compound, space group, system, functional, remark, result
AgAuLa₂Mg₄, Pm, -, r²SCAN, -, volume per atom 24.9 A^3/atom
Ca₂O₈V₃, C2/m, -, r²SCAN, -, volume per atom 12.0 A^3/atom
TaW7, Immm, -, WC, -, D(E) averaged from about 0.2 eV below to about 0.2 eV above EF 0.375 states/eV per atom
Ag₃Cu₂NiSb₂, R3m, -, LDA, -, volume per atom 16.1 A^3/atom
CuRh₈, I4/mmm, -, r²SCAN, -, unit-cell parameter a 8.024 angstrom; cell parameter along the c axis 3.791 angstrom; D_calc 12.07 g/cm3; average nearest-neighbor distance ⟨dNN⟩ 2.664 angstrom
InGaAlP3, I4mm, on the lattice of InGaAlAs3, r²SCAN, -, average nearest-neighbor distance ⟨dNN⟩ 2.495 angstrom; P-site bond length averaged over the 5 nearest neighbours 2.652 angstrom
BrCuITl, P3m1, -, WC, -, lowest optical-branch frequency at the BZ center (negative for an imaginary mode) 14.72 cm^-1
BaNbO₆PbTi, I4/mmm, external pressure of 4.5 GPa, PBEsol, -, volume per atom 12.6 A^3/atom
BaMnO₈Sb₂, C2/m, spin spiral with a rotation angle of 120°, PBEsol, -, highest spin magnetic moment among all atomic sites 2.647 μB; energy relative to the ferromagnetically initialized state -11.45 meV per Mn atom
BiGaO₄, Cmmm, -, PBEsol, -, Voigt–Reuss–Hill shear modulus 73.70 GPa; VRH Young's modulus 192.9 GPa; Poisson's ratio νH in the Hill approximation 0.309; longitudinal sound velocity vl (polycrystalline) 5.778 km s⁻¹; transverse wave speed cT in a polycrystalline solid 3.038 km s⁻¹; θD^el 443.3 K
AlHfS₂, R3̄m, -, PBEsol, -, D(E) averaged from about 0.2 eV below to about 0.2 eV above EF 0.402 states/eV per atom; Voigt–Reuss–Hill shear modulus 37.77 GPa; VRH Young's modulus 89.90 GPa; elastic constant C11 106.8 GPa; elastic constant C12 22.83 GPa; elastic constant C13 1.53 GPa
Ba₄HgPb₂, R3̄m, -, SevenNet-l3i5 (machine-learned potential), -, formation enthalpy -0.59 eV atom⁻¹
As₄Bi₅Te, Immm, -, BEEF-vdW, -, formation enthalpy 0.02 eV atom⁻¹
O₄Ru, C2/c, "ε_biax = +2% in the (001) plane, all other strains zero", GW (G₀W₀@r²SCAN), -, theoretical Eg^dir 5.069 eV
GaLiS₂, P4̄m2, -, PBEsol, -, energy per atom referenced to the I4̄2d atomic arrangement 18.38 meV/atom
CrAg2, Cmcm, -, PBEsol, not the ground state, total magnetic moment per atom 1.35 μB/atom